DFT results

the reaction MoOCl3* → MoCl3* + O* on Si-terminated Mo5Si3(110) by optB88-vdW//rev-vdW-DF2 (remark: this method puts whole depositions too far uphill; a bond is so stretched that an adsorbate may be little more than its pieces) -> reaction energy at infinite separation of the adsorbed species -1.19 eV